First-principles data

Compound & Symmetry & System & Method & Remark & Result & expt. \\
\hline
Ca2PoTe & P4/mmm & - & HSE06 & doubtful: the differences between the cells may be largely numerical noise or rounding & compression modulus 37 GPa & - \\
CsP2H3O6 & P-1 & neutral O vacancy (site 2 of 6), 24-atom cell, from the pure elements & r2SCAN+rVV10 & - & ΔEf 3.69 eV & - \\
MgVO3 & Cmcm & Co substituting for Mg, 1 in 6 & BEEF-vdW & doubtful: the moment doesn't fit the electron count, so bands are partly filled on this k-mesh & computed largest Eg near the Fermi energy 0.554 eV; computed E_LUMO − E_HOMO 0.000 eV & - \\
VW & Cmmm & (100) surface, 13.8 Å film & r2SCAN+D3(BJ)-ATM & doubtful: it includes the strain energy of another functional's geometry & surface energy per unit area 3.82 J/m^2 & - \\
calcium titanate-type magnesium aluminate & - & C dopant on an O site (C_O) (next to 3 Al), 1 of 24 replaced & TPSS & - & computed E_LUMO − E_HOMO 1.334 eV & - \\
GaCu2Zr5 & I4/mmm & - & r2SCAN & - & density of electronic states g(E) within roughly 0.4 eV on either side of the Fermi level 0.791 states/eV per atom & - \\
BiGa2Au9 & P6/mmm & Cd dopant on a Ga site (Cd_Ga), 1 of 6 replaced & rev-vdW-DF2 & - & density of electronic states g(E) within roughly 0.4 eV on either side of the Fermi level 0.309 states/eV per atom & - \\
AgInSe2 (silver indium selenide) & R-3m & (11-20) surface plane, 3.9 Å thick film & r2SCAN & - & computed min. direct gap 2.743 eV & bulk AgInSe2 (chalcopyrite, I-42d): band gap 1.24 eV \\
Sn2NbZrS8 & Pm & - & HSE12s & - & density of electronic states g(E) within roughly 0.4 eV on either side of the Fermi level 0.188 states/eV per atom & - \\
Al2S3 (aluminum sulfide) & - & Sn dopant on an Al site (Sn_Al) (6-fold site) in a sheet, 1 of 8 replaced & HSE06 & - & computed largest Eg near the Fermi energy 1.888 eV; computed E_LUMO − E_HOMO 0.000 eV & - \\
Mo3VS6Se2 & Cm & neutral Mo vacancy (next to 2 S and 4 Se), 24-atom cell, from the pure elements & r2SCAN & doubtful: it includes the strain energy of another functional's geometry & ΔEf 5.48 eV & - \\
Ge4SSe2Te & Pm & 2D form, 1-layer slab & rVV10 & - & computed E_gap 1.15 eV & - \\